- monoclinic ZrHfCl<sub>4</sub> in Pm, no. 6: BEEF-vdW atomic volume 22.5 Å3/atom
- tetragonal Zn<sub>2</sub>BeMgO<sub>4</sub> in I-42m, no. 121: DFT (r2SCAN) atomic volume 10.4 Å3/atom
- hexagonal TaWS<sub>2</sub>Se<sub>2</sub> in P-6m2, no. 187: r2SCAN+D3(BJ) atomic volume 20.0 Å3/atom
- hexagonal ZnPtZr in P-62m, no. 189: hybrid DFT (HSE06) atomic volume 17.4 Å3/atom